First-principles data

MACE-MPA-0+D3(BJ) (machine-learned potential) gives a BiGaO3(010) slab [Pmc2_1] (11.8 Å film) a surface energy σ of 1.03 J/m2.